Al4CuPtNa2Ge2 (I4/mmm) by GGA-PBEsol → ΔH_f -0.38 eV per atom